* Fe2PtCo (Pmm2): DFT (LDA) magnetization M 1.77 μB per atom
* GaVAs2I2 (Cm), on the lattice of AlVAs2I2: PBE+D3(BJ) magnetization M 0.12 μB per atom
* HfTi2VO8 (Pmmm), -1% uniaxial strain along [001]: DFT-PBE magnetization M 0.08 μB per atom
* Mn2FeNbO6 (R3): PBE+U magnetization M 0.50 μB per atom
* AuVO2 (R-3m): DFT (LDA) (remark: doubtful: it relaxed to a cell whose proportions differ from the given one's by over 8%) magnetization M 0.15 μB per atom
* MnHfO2Br2 (Cmm2): rev-vdW-DF2 magnetization M 0.00 μB per atom
* Nb2FePt3 (R-3m): DFT-PBE (remark: not the ground state) magnetization M 0.52 μB per atom
* Ce3Ga (Pm-3m): DFT-r2SCAN magnetization M 0.82 μB per atom
* CrNbN2 (P-6m2), ferromagnetically ordered: DFT-PBEsol magnetization M 0.13 μB per atom
* VGe3 (Pm-3n): DFT (LDA) magnetization M 0.38 μB per atom
* SrFeO2 (P4/mmm), spins ferromagnetic: DFT-HSE06 magnetization M 0.96 μB per atom
* Cu3Au-type MnPt3: DFT-PBE magnetization M 1.09 μB per atom [expt.: saturation moment per atom 1.03 μB (Cu3Au type, 77 K)]
* NbTi3O8 (C222): DFT-PBEsol magnetization M 0.00 μB per atom
* DyBi2O4I (P4/mmm): DFT-PBE magnetization M 0.62 μB per atom
* V2S3Te (Imm2), using the Mo2S3Te cell parameters: r2SCAN+rVV10 magnetization M 0.33 μB per atom
* Li2VCrO4 (C2/m), uniaxial [001] strain of -1.5%: DFT-PBE magnetization M 0.00 μB per atom